Simulation summary

LDA run on HfSi3O8 (No. 3), ε_biax = +0.75% in the (001) plane (remark: doubtful) finished: hole effective mass m_h* harmonically averaged over directions = 2.140 m_e
r2SCAN run on CaLa2VO6 (R-3) finished: largest local magnetic moment (spin contribution) = 0.950 μ_B